Calculated properties

PET-OMat-S (machine-learned potential) predicts that Mn3Co4Sn (space group I4/mmm) has a lowest q = 0 optical phonon frequency ν_opt (minus sign if imaginary) of 146.1 cm^-1.
GGA-PBEsol gives NbVFe (space group Imma, #74) ((010)-plane biaxial strain: +2.4%, cell clamped out of plane) a lowest q = 0 optical phonon frequency ν_opt (minus sign if imaginary) of 111.2 cm^-1.
MACE-MPA-0 (machine-learned potential) gives MoNi6Zn (space group P4/mmm, #123) (cell parameters taken from MoPd6Zn) a lowest q = 0 optical phonon frequency ν_opt (minus sign if imaginary) of -29.46 cm^-1.
GGA-PBEsol predicts that MgZn4SeTe4 (space group R3m, #160) has a lowest q = 0 optical phonon frequency ν_opt (minus sign if imaginary) of 25.73 cm^-1.
GGA-PBEsol gives InGa2As2Sb (space group P3m1, #156) a lowest q = 0 optical phonon frequency ν_opt (minus sign if imaginary) of 32.40 cm^-1, an orientation-averaged phonon thermal conductivity at 300 K of 7.191 W/(m K), a phonon thermal conductivity perpendicular to the c-axis at 300 K of 8.029 W/(m K), a c-axis phonon thermal conductivity κph at T = 300 K of 5.517 W/(m K) and an isotropic average of the lattice thermal conductivity tensor at 300 K in the absence of isotopic disorder of 7.242 W/(m K).
PET-OMat-S+D3(BJ) (machine-learned potential) gives 2H-WSe2 (space group P63/mmc) a lowest q = 0 optical phonon frequency ν_opt (minus sign if imaginary) of 22.26 cm^-1.
SevenNet-0 (machine-learned potential) predicts that Hf2CO (space group P4/nmm, #129) has a lowest q = 0 optical phonon frequency ν_opt (minus sign if imaginary) of 69.19 cm^-1.
GGA-PBEsol predicts that Mg2CuAlSe4 (space group I-42m, #121) has a lowest q = 0 optical phonon frequency ν_opt (minus sign if imaginary) of 61.99 cm^-1, a mean high-frequency relative permittivity of 6.315 and a zero-frequency electronic refractive index (directional average) of 2.513.
HSE06 predicts that ZrCuSi2 (space group P4/nmm, #129) has a lowest q = 0 optical phonon frequency ν_opt (minus sign if imaginary) of 144.0 cm^-1.
HSE06 predicts that PbGe4C (space group P3m1, #156) (cell parameters taken from SnGe4C) has a lowest q = 0 optical phonon frequency ν_opt (minus sign if imaginary) of 34.19 cm^-1.
GGA-PBEsol predicts that RbCdYF6 (space group P312) has a lowest q = 0 optical phonon frequency ν_opt (minus sign if imaginary) of 64.42 cm^-1, a mean high-frequency relative permittivity of 2.064, a zero-frequency electronic refractive index (directional average) of 1.437 and a refractive index difference ne − no of -0.070.
GGA-PBEsol predicts that MgC2 (space group P42/mnm, #136) (biaxially strained by +1% in the (001) plane) has a lowest q = 0 optical phonon frequency ν_opt (minus sign if imaginary) of -97.96 cm^-1, a mean high-frequency relative permittivity of 4.232, a zero-frequency electronic refractive index (directional average) of 2.057 and a refractive index difference ne − no of -0.171.